Simulation summary

DFT (r2SCAN) run on amorphous InGaZnO4 (cooled at 270 K/ps), O atom (bonded to 1 In and 2 Ga at 1.87 to 2.09 Å), defect-free, quenched sample 4 (remark: such values missed their lab check; a learned potential made the glass) finished: quadrupole coupling C_Q of ¹⁷O = 5.01 MHz, field-gradient asymmetry η = 0.59
r2SCAN+rVV10//rev-vdW-DF2 run on OH adsorbate layer on the mixed Ni–Si termination of NiSi(010) (axis convention b < a < c), periodic surface cell of 1.16 square nanometres (remark: not checked against measurements; at best metastable in rev-vdW-DF2; lies above a mixture of thinner and denser layers in rev-vdW-DF2) finished: mean formation energy per adsorbate (7.8 per nm², against H2O(g) and H2(g)) = -1.41 eV